Zn substituting for Mn in BaSrMn2O5 [P4/mmm] (1 in 8) was studied in r²SCAN+rVV10 (remark: not the ground state), where its DOS within ~0.4 eV of EF equals 0.145 states/eV per atom, its spin polarization near the Fermi level equals 99.24 %, its net spin magnetic moment per cell equals 27 μ_B and its maximum site-projected spin moment equals 3.419 μ_B. The Co_Ru defect in Al₃Ru₂ [No. 139] (1 in 10) was studied in rVV10, where its DOS within ~0.4 eV of EF equals 0.301 states/eV per atom. Within r²SCAN+D3(BJ), Ag₁₁AuSn₄ [No. 6] (close pair) (remark: doubtful) is found to have a DOS within ~0.4 eV of EF of 0.275 states/eV per atom. Sc4BiAsSe2 [P2/m] was studied in HISS, where its DOS within ~0.4 eV of EF equals 0.337 states/eV per atom. The neutral La_Au defect in AlAuLa [No. 44] (24-atom cell) was studied in TASK, where its DOS within ~0.4 eV of EF equals 0.566 states/eV per atom. Within r2SCAN, the Ir_Co defect in CoMn₆Pt [No. 123] (1 in 4) is found to have a DOS within ~0.4 eV of EF of 1.204 states/eV per atom, a spin polarization near the Fermi level of 23.23 %, a net spin magnetic moment per cell of 74.12 μ_B and a maximum site-projected spin moment of 3.033 μ_B. Al₆W₅ [No. 65] was studied in revTPSS, where its DOS within ~0.4 eV of EF equals 0.541 states/eV per atom. Within BEEF-vdW, Cd4Sn4SeS5Te2 [I4mm] is found to have a DOS within ~0.4 eV of EF of 0.155 states/eV per atom. A neutral H interstitial in Mg14CrGa [P-6m2] (32-atom cell) was studied in r2SCAN, where its DOS within ~0.4 eV of EF equals 0.335 states/eV per atom, its spin polarization near the Fermi level equals -7.68 %, its net spin magnetic moment per cell equals 8.327 μ_B and its maximum site-projected spin moment equals 4.038 μ_B. The neutral V_La defect in Ir₃La₂PtSn₄ [No. 115] (30-atom cell) was studied in r2SCAN, where its DOS within ~0.4 eV of EF equals 0.633 states/eV per atom. Within r²SCAN+D3(BJ), the Bi_S defect (site 3 of 4) in Pt₄S₄Se₃Te [No. 6] (1 in 8) is found to have a DOS within ~0.4 eV of EF of 0.245 states/eV per atom. Pd₄Rh [No. 166] was studied in r2SCAN, where its DOS within ~0.4 eV of EF equals 1.632 states/eV per atom. Within PBEsol, the Au_Ni defect in nickel(II) aluminate (NiAl₂O₄) [No. 141] (1 in 4) is found to have a DOS within ~0.4 eV of EF of 0.399 states/eV per atom, a spin polarization near the Fermi level of -77.41 %, a net spin magnetic moment per cell of 6.983 μ_B and a maximum site-projected spin moment of 1.641 μ_B. A neutral H interstitial in Ir2RhGa4 [I4/mmm] (28-atom cell) was studied in HSE06, where its DOS within ~0.4 eV of EF equals 0.309 states/eV per atom. Within r²SCAN+SOC, Ag₅Ca₆Ir [No. 12] is found to have a DOS within ~0.4 eV of EF of 0.548 states/eV per atom. Within HSE06, Ni substituting for Pd in La2PdAs2 [P63/mmc] (1 in 6) is found to have a DOS within ~0.4 eV of EF of 0.154 states/eV per atom. As₆BaCa₅ [No. 38] was studied in PBEsol, where its DOS within ~0.4 eV of EF equals 0.166 states/eV per atom and its mixing energy relative to CaAs and BaAs in the P-62m structure equals 36.29 meV atom⁻¹. Within HSE03, the neutral Rh_Bi defect (5-fold site) in Bi₄Pt₂Rh [No. 12] (28-atom cell) is found to have a DOS within ~0.4 eV of EF of 0.479 states/eV per atom. Within optPBE-vdW, the neutral La_Ga defect (4-fold site) in Ga₃InLa₂Ni₄ [No. 115] (30-atom cell) is found to have a DOS within ~0.4 eV of EF of 0.749 states/eV per atom. CdGa₂Pd₂ [No. 164] was studied in optPBE-vdW, where its DOS within ~0.4 eV of EF equals 0.409 states/eV per atom. Within revTPSS, La2SnGe2 [P4/mbm] is found to have a DOS within ~0.4 eV of EF of 0.459 states/eV per atom. Within r²SCAN+rVV10, Zn substituting for Au (next to 9 Au and 3 Cu) in Au5Cu [P-62m] (1 in 30) (remark: doubtful: the average over energy may be far from the value at the Fermi level itself, and can even change the other way) is found to have a DOS within ~0.4 eV of EF of 0.306 states/eV per atom. Within r2SCAN, the Cd_Zn defect in CuPt₂Zn [No. 123] (1 in 8) (remark: doubtful: the average over energy may be far from the value at the Fermi level itself, and can even change the other way) is found to have a DOS within ~0.4 eV of EF of 0.501 states/eV per atom. Within r2SCAN, the neutral V_Pt defect in FeHf₄Pt [No. 124] (24-atom cell) is found to have a DOS within ~0.4 eV of EF of 1.024 states/eV per atom. Within r2SCAN, the neutral V_Au defect (site 6 of 7) in Au₁₃Cu₃ [No. 38] (32-atom cell) is found to have a DOS within ~0.4 eV of EF of 0.270 states/eV per atom. Au3Ag3Ga [P63/m] was studied in PBEsol, where its DOS within ~0.4 eV of EF equals 0.281 states/eV per atom. Within r²SCAN+D3(BJ), AlSnTi₂ [No. 123] is found to have a DOS within ~0.4 eV of EF of 0.655 states/eV per atom. C₂GaMo₂Ti [No. 194] was studied in HSE06, where its DOS within ~0.4 eV of EF equals 0.335 states/eV per atom. Within r2SCAN, the neutral Ni_S defect (next to 3 Co and 1 Ni) in Co₅NiS₈ [No. 119] (28-atom cell) is found to have a DOS within ~0.4 eV of EF of 0.727 states/eV per atom. Within WC, a neutral Cu interstitial in Rb4Fe2S5 [P-1] (44-atom cell) (remark: not the ground state) is found to have a DOS within ~0.4 eV of EF of 0.385 states/eV per atom, a spin polarization near the Fermi level of 46.52 %, a net spin magnetic moment per cell of 28.89 μ_B and a maximum site-projected spin moment of 3.231 μ_B. Within MS2, In substituting for Mg in LiMgPdSn [F-43m] (12.5% In) is found to have a DOS within ~0.4 eV of EF of 0.248 states/eV per atom. The Sn_Ga defect in GaMgPd₂ [No. 194] (1 in 8) was studied in optPBE-vdW, where its DOS within ~0.4 eV of EF equals 0.398 states/eV per atom.